1. ZrTe2S (space group P21/m): LAK (remark: doubtful: it includes the strain energy of another functional's geometry) mixing energy relative to ZrS3 and ZrTe3 in the P21/m structure 69.39 meV per atom
2. MgMnSn (space group P4/nmm, no. 129): DFT (r2SCAN) cell length a 4.305 Å, unit-cell parameter c 6.860 Å
3. YHSe2, neutral vacancy on the Y sublattice in a sheet, 32-atom supercell: HSEsol computed largest energy gap near the Fermi level 1.097 eV, net spin magnetic moment per cell 1 μB, largest local spin magnetic moment μ_spin 0.149 μB
4. Mg6In8Ga (space group R-3), (0001) surface, 12.2 Å film: DFT (PBEsol) (remark: doubtful) density of states within about 0.2 eV of the Fermi energy 0.357 states/eV per atom
5. CrSbSe (space group P213, no. 198), neutral vacancy on the Sb sublattice, 24-atom supercell: r²SCAN0 computed largest energy gap near the Fermi level 1.097 eV, computed energy of the lowest unoccupied state relative to the highest occupied state 1.097 eV, net spin magnetic moment per cell 25 μB, largest local spin magnetic moment μ_spin 3.589 μB
6. AgTeSe4 (space group P2/c, no. 13), (010) slab, thickness t = 7.9 Å: HISS WF 6.13 eV
7. Fe5CoRh2 (space group I4/mmm): DFT (PBEsol) aggregate shear-wave velocity VS 3.269 km s⁻¹, ΘD (elastic) 472.6 K
8. SnS2 (space group R-3m, no. 166), Lu-for-Sn substitution (site 1 of 2), site fraction 1/12: DFT (r2SCAN) computed largest energy gap near the Fermi level 1.344 eV, computed energy of the lowest unoccupied state relative to the highest occupied state 0.000 eV [measured: undoped SnS2 (2H, P-3m1): band gap 2.2 eV (indirect)]
9. Ni2H (space group P-3m1, no. 164): HSE12s net spin moment 0.65 μB/atom
10. ZrTaNi4 (space group F-43m): DFT (r2SCAN) volume 13.2 Å³/atom
11. SrGeN2 (space group P21/c, no. 14), (001) slab, thickness t = 10.5 Å: optB88-vdW IP 3.44 eV
12. ScTlGeCl6 (space group P312, no. 149), (11-20) slab, thickness t = 6.7 Å: DFT (LDA) CBM depth below vacuum 3.72 eV